Compound  Symmetry  System  Functional  Remark  Mean outward shift of the defect site's first shell of neighbours [Å]  Largest shift of a host atom [Å]
MgZn$_3$O$_4$  P2$_1$/m  Vac$_{O}^{0}$ center (next to 6 Zn), 32-atom host supercell  r2SCAN  -  -0.073  0.420
Ta$_2$W$_3$C$_5$  Amm2  Vac$_{C}^{0}$ center (site 3 of 3), 30-atom host supercell  r2SCAN  -  0.041  0.046
YScAg4  Cmmm  neutral Ag vacancy (next to 5 Ag, 2 Sc and 3 Y), 36-atom cell  r2SCAN  -  -0.024  0.181
Fe$_3$CoP$_4$  Pm  Fe$_{P}^{0}$ center (site 1 of 4), 32-atom host supercell  PBEsol  -  0.056  0.174
TiCrAlC  P$\bar{6}$m2  Al$_{Cr}^{0}$ center, 32-atom host supercell  r2SCAN  doubtful  0.080  0.096
ZrPd$_2$Si$_2$  I4/mmm  Vac$_{Zr}^{0}$ center, 25-atom host supercell  r2SCAN  -  0.002  0.051
SnAs  I4mm  neutral As-on-Sn antisite, 32-atom cell  r2SCAN  -  -0.069  0.204
NaAlPb$_2$O$_6$  R3  Al$_{Pb}^{0}$ center (site 2 of 2), 40-atom host supercell  r2SCAN  -  -0.208  0.270
ZnSe  R3m  neutral Se vacancy (site 2 of 4), 32-atom cell  r2SCAN  -  -0.251  0.683
Ti$_5$As$_3$  P6$_3$/mcm  Vac$_{Ti}^{0}$ center (5-fold site), 32-atom host supercell  r2SCAN  -  -0.058  0.155
LuPdSn  P31m  Vac$_{Sn}^{0}$ center, 27-atom host supercell  r2SCAN  -  0.060  0.108
SrMgPt2Sn  I-4m2  neutral Mg-on-Pt antisite, 25-atom cell  r2SCAN  -  0.069  0.162
Mg$_3$Pd$_4$In$_2$  P$\bar{3}$m1  Mg$_{In}^{0}$ center, 36-atom host supercell  r2SCAN  -  -0.018  0.089
Cs$_2$Li$_2$ThSe$_4$  C2/m  Vac$_{Li}^{0}$ center, 27-atom host supercell  r2SCAN  -  0.066  0.122
Pd$_8$Si$_2$S  P$\bar{1}$  Vac$_{Si}^{0}$ center, 33-atom host supercell  r2SCAN  -  -0.008  0.397
Zr$_{10}$Ga$_3$Sb$_3$  P$\bar{6}$2m  Vac$_{Ga}^{0}$ center, 32-atom host supercell  r2SCAN  -  0.015  0.333